DFT results

SCAN run on intermetallic ScNbCo4 (F-43m, #216), +2% biaxial (110) strain at constant perpendicular cell length finished: density of states within about 0.2 eV of the Fermi energy = 1.299 states/eV per atom
SCAN run on V2TiS3Se3 (P3m1, #156) finished: magnetic moment = 0.2 μ_B/atom